Computed values

crystal	symmetry	system	theory	result
AgAu9In2	P4/mmm	neutral vacant In site, under indium-rich conditions	r²SCAN	unrelaxed defect formation energy 0.93 eV; Δμ_tot 0.0 μB
Sr3Si2B6O16	P-1	neutral vacant B site, under B-rich conditions, 2i site with fractional coordinates 0.47, 0.31, 0.96	r²SCAN	unrelaxed defect formation energy 10.85 eV; Δμ_tot 1 μB
TiO(SO4)	C2/c	neutral S vacancy, S-rich	r²SCAN	unrelaxed defect formation energy 14.46 eV; Δμ_tot 2 μB
SrPt4P6	C2/c	neutral vacant Pt site, Wyckoff position 4a at (0, 0, 0), Pt-rich limit	r²SCAN	unrelaxed defect formation energy 3.86 eV; Δμ_tot 0.0 μB
ZrCuSi2	P4/nmm	neutral Si vacancy, site 2c at 0.25 0.25 0.83, Si-rich	r²SCAN	unrelaxed defect formation energy 2.22 eV; Δμ_tot 0.0 μB
BaErAgS3	C2/m	neutral Ag vacancy, Ag-rich	r²SCAN	unrelaxed defect formation energy 0.84 eV
BaPd2S4	P21/m	neutral vacant S site, 2e site (0.8, 0.25, 0.51), under S-rich conditions	r²SCAN	unrelaxed defect formation energy 1.14 eV; Δμ_tot 0.0 μB
Nb6Zn7	R-3m	neutral vacant Nb site, Wyckoff 6c, x = 0, y = 0, z = 0.35, niobium-rich	r²SCAN	unrelaxed defect formation energy 2.84 eV; Δμ_tot 0.0 μB
monoclinic strontium aluminate	-	neutral vacant O site, Wyckoff position 2a at (0.34, 0.5, 0.33), O-rich limit	r²SCAN	unrelaxed defect formation energy 6.77 eV; Δμ_tot 0.0 μB
Nd2O2Se (neodymium oxyselenide)	P-3m1	neutral vacant O site, under oxygen-rich conditions	r²SCAN	unrelaxed defect formation energy 6.58 eV; change in the non-4f part of the net moment 0.0 μB
NbS4	C2/c	neutral vacant Nb site, under niobium-rich conditions	r2SCAN+rVV10	unrelaxed defect formation energy 5.97 eV; Δμ_tot 1 μB
Sr3Sn5S12	Ia-3d	neutral vacant Sr site, under strontium-rich conditions	r2SCAN+rVV10	unrelaxed defect formation energy 6.30 eV; Δμ_tot 0.0 μB
NiRhCuZn	F-43m	neutral vacant Ni site, under nickel-rich conditions	r²SCAN	unrelaxed defect formation energy 1.04 eV; Δμ_tot -0.4 μB
RbBF4 (rubidium tetrafluoroborate)	Pnma	neutral vacant Rb site, under rubidium-rich conditions	r²SCAN	unrelaxed defect formation energy 8.54 eV; Δμ_tot 1 μB
BaNb7O9	P4/mmm	neutral vacant Ba site, under barium-rich conditions	r²SCAN	unrelaxed defect formation energy 4.92 eV; Δμ_tot 0.0 μB
Nb7B4C4	Immm	neutral vacant C site, 4j, frac. coords. 0.5 0 0.28, μ_C at the C-rich limit	r²SCAN	unrelaxed defect formation energy 1.55 eV; Δμ_tot 0.0 μB